ZnAlPSe (R3m, no. 160)
functional: derived from HSE06, and from the study of doping limits (r²SCAN+rVV10, against HSE06's band edges)
Fermi energy range ΔE$_{F}$ between the two doping limits: 1.10 eV

K$_{2}$Hg$_{3}$S$_{4}$ (Pbcn, no. 60)
functional: derived from HSE06, and from the study of doping limits (r²SCAN+rVV10, against HSE06's band edges)
Fermi energy range ΔE$_{F}$ between the two doping limits: 1.76 eV

Al$_{2}$Si$_{34}$C$_{35}$O (Fmm2, no. 42)
functional: derived from HSE06, and from the study of doping limits (r²SCAN, against HSE06's band edges)
Fermi energy range ΔE$_{F}$ between the two doping limits: 0.54 eV

ordered GeTe$_{0.25}$Se$_{0.75}$ (Pmn2$_{1}$, no. 31)
functional: derived from HSE06, and from the study of doping limits (r²SCAN+rVV10, against HSE06's band edges)
Fermi energy range ΔE$_{F}$ between the two doping limits: 0.54 eV

Cu3Ga4PS6 (R3)
functional: derived from HSE06, and from the study of doping limits (r²SCAN, against HSE06's band edges)
Fermi energy range ΔE$_{F}$ between the two doping limits: 1.40 eV

Ag2CuAsSe4 (I-4)
functional: derived from HSE06, and from the study of doping limits (r²SCAN+rVV10, against HSE06's band edges)
Fermi energy range ΔE$_{F}$ between the two doping limits: 0.56 eV

MgGa$_{3}$GeP$_{5}$ (I$\bar{4}$2d, no. 122)
functional: derived from HSE06, and from the study of doping limits (r²SCAN, against HSE06's band edges)
Fermi energy range ΔE$_{F}$ between the two doping limits: 0.36 eV

RbSiTe$_{2}$ (Fmm2, no. 42)
functional: derived from HSE06, and from the study of doping limits (r²SCAN, against HSE06's band edges)
Fermi energy range ΔE$_{F}$ between the two doping limits: 0.89 eV

Zn$_{2}$PI (I$\bar{4}$2d, no. 122)
functional: derived from HSE06, and from the study of doping limits (r²SCAN, against HSE06's band edges)
Fermi energy range ΔE$_{F}$ between the two doping limits: 1.39 eV

Sr$_{3}$Sc$_{2}$O$_{5}$Te (P4/mmm, no. 123)
functional: derived from HSE06, and from the study of doping limits (r²SCAN, against HSE06's band edges)
Fermi energy range ΔE$_{F}$ between the two doping limits: 2.86 eV

Li$_{3}$MgBeAl$_{7}$Sb$_{4}$Te$_{8}$ (P1, no. 1)
functional: derived from HSE06, and from the study of doping limits (r²SCAN+rVV10, against HSE06's band edges)
Fermi energy range ΔE$_{F}$ between the two doping limits: 0.32 eV

K$_{27}$NaLi$_{4}$Si$_{32}$ (R3, no. 146)
functional: derived from HSE06, and from the study of doping limits (r²SCAN+rVV10, against HSE06's band edges)
Fermi energy range ΔE$_{F}$ between the two doping limits: 0.51 eV

Y$_{2}$Sn$_{3}$Te$_{6}$ (C2/m, no. 12)
functional: derived from HSE06, and from the study of doping limits (r²SCAN+rVV10, against HSE06's band edges)
Fermi energy range ΔE$_{F}$ between the two doping limits: 0.15 eV

Zn$_{4}$PS$_{2}$Br (I$\bar{4}$, no. 82)
functional: derived from HSE06, and from the study of doping limits (r²SCAN, against HSE06's band edges)
Fermi energy range ΔE$_{F}$ between the two doping limits: 0.54 eV

MgAl$_{2}$Te$_{4}$ (Pc, no. 7)
functional: derived from HSE06, and from the study of doping limits (r²SCAN+rVV10, against HSE06's band edges)
Fermi energy range ΔE$_{F}$ between the two doping limits: 1.36 eV

CsZn4Ga3Al2Te3Se9 (P1)
functional: derived from HSE06, and from the study of doping limits (r²SCAN+rVV10, against HSE06's band edges)
Fermi energy range ΔE$_{F}$ between the two doping limits: 0.57 eV

Ca4PrTb3Al4Te16 (P1)
functional: derived from HSE06, and from the study of doping limits (r²SCAN+rVV10, against HSE06's band edges)
Fermi energy range ΔE$_{F}$ between the two doping limits: -0.02 eV

Ga$_{3}$AsS$_{3}$ (Pmn2$_{1}$, no. 31)
functional: derived from HSE06, and from the study of doping limits (r²SCAN+rVV10, against HSE06's band edges)
Fermi energy range ΔE$_{F}$ between the two doping limits: 0.87 eV

LiCu$_{4}$Mg$_{10}$In$_{5}$Te$_{20}$ (I$\bar{4}$, no. 82)
functional: derived from HSE06, and from the study of doping limits (r²SCAN+rVV10, against HSE06's band edges)
Fermi energy range ΔE$_{F}$ between the two doping limits: 0.73 eV

LiAuO2 (P42/mmc)
functional: derived from HSE06, and from the study of doping limits (r²SCAN, against HSE06's band edges)
Fermi energy range ΔE$_{F}$ between the two doping limits: 2.57 eV

Li$_{2}$SiTeSe$_{2}$ (Cmc2$_{1}$, no. 36)
functional: derived from HSE06, and from the study of doping limits (r²SCAN+rVV10, against HSE06's band edges)
Fermi energy range ΔE$_{F}$ between the two doping limits: 1.52 eV

LiMg2InTe4 (I-42m)
functional: derived from HSE06, and from the study of doping limits (r²SCAN+rVV10, against HSE06's band edges)
Fermi energy range ΔE$_{F}$ between the two doping limits: 0.97 eV

Ge$_{3}$As$_{4}$ (P$\bar{4}$3m, no. 215)
functional: derived from HSE06, and from the study of doping limits (r²SCAN, against HSE06's band edges)
Fermi energy range ΔE$_{F}$ between the two doping limits: 1.43 eV

MgAl$_{6}$SiP$_{8}$ (Pm, no. 6)
functional: derived from HSE06, and from the study of doping limits (r²SCAN, against HSE06's band edges)
Fermi energy range ΔE$_{F}$ between the two doping limits: 0.77 eV